Computed values

At the DFT-PBEsol level, the neutral B vacancy (V_B) in Al₂AsBP₂ [P3m1] (54-atom simulation cell, with respect to the elemental phases) shows an E_form of 1.58 eV.
According to AM05, the neutral Ge vacancy (V_Ge) (4-fold site) in Ge₂LaLi [Pnma] (32-atom simulation cell, with respect to the elemental phases) (remark: doubtful: it includes the strain energy of another functional's geometry) has an E_form of 1.88 eV.
At the DFT-PBEsol level, the neutral Si vacancy (V_Si) (next to 2 Pt, 2 Ru and 1 Si) in PtRu₃Si₄Y₂ [P4̄m2] (30-atom simulation cell, with respect to the elemental phases) shows an E_form of 3.49 eV.
At the PET-OMat-S+D3(BJ) (machine-learned potential) level, neutral antisite In on the Al sublattice (In_Al) (site 1 of 3) in Al₃GaInN₅ [Imm2] (50-atom simulation cell, with respect to the elemental phases) shows an E_form of 3.24 eV.
According to WC, neutral antisite La on the Al sublattice (La_Al) (site 1 of 3) in AgAl₄Cu₃La₂ [P4̄m2] (30-atom simulation cell, with respect to the elemental phases) (remark: doubtful: it includes the strain energy of another functional's geometry) has an E_form of 1.55 eV.
At the DFT-PBEsol level, the neutral N vacancy (V_N) (site 1 of 4) in C₄N₄Nb₅Zr₃ [P1] (32-atom simulation cell, with respect to the elemental phases) shows an E_form of 2.60 eV.
According to DFT-HSE06, the neutral Ca vacancy (V_Ca) in CaPd₂Sn [P6₃/mmc] (32-atom simulation cell, with respect to the elemental phases) (remark: doubtful: it includes the strain energy of another functional's geometry) has an E_form of 3.18 eV.
At the DFT-PBEsol level, neutral antisite Se on the Ni sublattice (Se_Ni) (next to 2 S and 4 Se) in a sheet of Ni₂SSe₃ (36-atom simulation cell, with respect to the elemental phases) shows an E_form of 1.47 eV.